Computed values

We ran r2SCAN+rVV10 on Ge,Ti-codoped polar orthorhombic Hf0.5Zr0.5O2 (Pca2₁) with 3.12% Ge and 3.12% Ti on the cation sites (zero pressure, one Hf15Zr15GeTiO64 SQS) and found that its effective coordination of Ti atoms is 5.7 and its mean bond length at Ti sites is 2.003 angstrom.